{"compound": "CHf2N", "space_group": "No. 123", "method": "DFT-r2SCAN", "N(E) within ~0.4 eV of EF [states/eV per atom]": 0.198}
{"compound": "Be2Cd2Mg3S8Zn", "space_group": "No. 3", "method": "PET-OMat-S (machine-learned potential)", "vt (polycrystal) [km/s]": 2.886, "Debye temperature derived from elastic moduli [K]": 349.0}
{"compound": "Ge2IrNi3Si2", "space_group": "No. 107", "method": "DFT-PBE", "N(E) within ~0.2 eV of EF [states/eV per atom]": 0.239}
{"compound": "TiAl2", "space_group": "Cmmm", "system": "(100) surface, 3.9 Å film", "method": "EAM (force field)", "surface formation energy [J m-2]": 1.17}
{"compound": "Ge4S2SeTe", "space_group": "No. 6", "system": "neutral S vacancy (V_S) (site 1 of 2), 32-atom supercell, elemental reference states", "method": "rVV10", "formation energy [eV]": 2.45}
{"compound": "As3Ga7Sb4", "space_group": "No. 8", "system": "Ge at the Ga position (Ge_Ga) (site 7 of 7), 7.14% Ge doping", "method": "DFT-PBEsol", "theoretical energy gap between occupied and unoccupied states [eV]": 0.000}
{"compound": "pyrite-type platinum diantimonide", "space_group": "No. 205", "system": "neutral interstitial N atom (N_i), 24-atom supercell", "method": "rev-vdW-DF2", "N(E) within ~0.4 eV of EF [states/eV per atom]": 0.254}
{"compound": "ordered Ga0.8Al0.2P(11-20) slab", "space_group": "No. 160", "system": "5.8-Å-thick slab", "method": "DFT-PBEsol", "surface formation energy [J m-2]": 0.95}
{"compound": "AgCsF6GaK", "space_group": "No. 216", "method": "SevenNet-0 (machine-learned potential)", "bulk modulus B0 [GPa]": 44}
{"compound": "scandium(III) nitride", "system": "(001) surface slab, ~11 Å thick", "method": "revPBE", "N(E) within ~0.2 eV of EF [states/eV per atom]": 0.015}
{"compound": "rhombohedral bismuth triselenide", "space_group": "No. 166", "system": "two-dimensional (2D) nanosheet, thickness of 3 layers", "method": "HSE06@PBE", "E_vac − E_CBM [eV]": 4.99}
{"compound": "ordered Al0.5In0.5", "space_group": "No. 123", "method": "DFT-PBE", "N(E) within ~0.4 eV of EF [states/eV per atom]": 0.425}
{"compound": "hexagonal diamond elemental tin(0001) slab", "space_group": "No. 194", "system": "H-terminated 11.3 Å slab", "method": "DFT-PBE", "WF [eV]": 4.46}
{"compound": "ordered Mg0.6Zn0.4O(100) slab", "space_group": "No. 12", "system": "13.1-Å-thick slab", "method": "DFT-PBE", "surface formation energy [J m-2]": 2.30}
{"compound": "HgS3Se3Zn5", "space_group": "No. 156", "system": "Sb at the S position (Sb_S) (next to 3 Hg and 1 Zn), substituted fraction x = 1/9", "method": "PET-OMat-S (machine-learned potential)", "energy of substitution [eV]": 1.87}
{"compound": "C15 Mo2Zr", "system": "neutral Zr vacancy (V_Zr), 24-atom supercell", "method": "DFT (LDA)", "N(E) within ~0.4 eV of EF [states/eV per atom]": 0.869}
{"compound": "ordered Ge0.5Si0.5O2", "space_group": "No. 5", "method": "HSE06@PBE", "theoretical largest Eg near the Fermi energy [eV]": 5.752, "theoretical energy gap between occupied and unoccupied states [eV]": 5.752}
{"compound": "ordered Cd0.5Zn0.5Te(010) slab", "space_group": "No. 8", "system": "4.4-Å-thick slab", "method": "DFT-PBE", "remark": "doubtful: it includes the strain energy of another functional's geometry", "surface formation energy [J m-2]": 0.17}
{"compound": "Al5Cu3Ru2", "space_group": "No. 123", "system": "Sn at the Al position (Sn_Al) (next to 6 Al and 8 Ru), substituted fraction x = 1/20", "method": "DFT-PBE", "energy of substitution [eV]": 1.38}
{"compound": "HgZn4S3Se2", "space_group": "Cm", "system": "neutral Hg-on-Zn antisite (site 4 of 4), 30-atom cell", "method": "PBE0", "theoretical largest Eg near the Fermi energy [eV]": 1.919, "theoretical energy gap between occupied and unoccupied states [eV]": 1.919}
{"compound": "Al2Co3Ir3", "space_group": "No. 187", "method": "MACE-MPA-0 (machine-learned potential)", "heat of formation [eV per atom]": -0.30}
{"compound": "ilmenite-type magnesium metastannate(0001) slab", "space_group": "No. 148", "system": "9.4-Å-thick slab", "method": "DFT-PBEsol", "surface formation energy [J m-2]": 0.98}
{"compound": "LuO3Y", "space_group": "No. 156", "system": "Ca at the Lu position (Ca_Lu), substituted fraction x = 1/6", "method": "WC", "remark": "doubtful", "total spin magnetic moment of the cell [Bohr magnetons]": 0.011, "largest local magnetic moment (spin contribution) [Bohr magnetons]": 0.001}
{"compound": "Al6As2P3Sb", "space_group": "No. 6", "method": "HSEsol", "remark": "doubtful: it includes the strain energy of another functional's geometry", "Al2PAs–Al2PSb mixing energy (Pm endmembers as reference) [meV per atom]": 12.39}